Simulation summary

We ran r2SCAN on Sr6AsP2At3 in C2/m (C2/m order with 67% unlike pairs) and found that its volume is 37 Å³ per atom.

When RhCu4Al5 in C2/m (+1.5% biaxial strain in the (010) plane) is calculated with r2SCAN, the lattice constant a is 12.26 Å, the lattice constant b is 3.994 Å, the lattice constant c is 6.895 Å, the density is 5.754 g/cm³, the mean distance to the nearest neighbour is 2.483 Å and the shortest distance from Cu to its first shell of neighbours is 2.433 Å.

We ran GAM on thortveitite-type manganese(II) pyrovanadate (-0.8% biaxial strain in the (001) plane) and found that its lowest optical phonon at the zone centre (negative if imaginary) is 63.19 cm⁻¹.

We ran SevenNet-0 (machine-learned potential) on NbSi2C3 in P3m1 (at 6 GPa) and found that its volume is 11 Å³ per atom.

We ran SevenNet-l3i5+D3(BJ) (machine-learned potential) on C6HI2N3O6 in C2, #5 and found that its formation energy is -0.1 eV per atom.

We ran r²SCAN+D3(BJ)-ATM on HfTiNb2Se2Te6 in P1 (remark: doubtful: it includes the strain energy of another functional's geometry) and found that its formation energy is -0.8 eV per atom.

We ran PET-OMAD-S (machine-learned potential) on In2Sc3YN6 in Amm2, #38 and found that its shear modulus (Hill average) is 114.1 GPa, its Young's modulus (Hill average) is 282.6 GPa, its Poisson's ratio (Hill average) is 0.238, its longitudinal speed of sound in a polycrystal is 7.383 km/s, its transverse speed of sound in a polycrystal is 4.328 km/s and its elastic Debye temperature is 620.4 K.

When In4NaI5 in R-3m, #166 is calculated with PET-OMat-S (machine-learned potential), the bulk modulus is 14 GPa.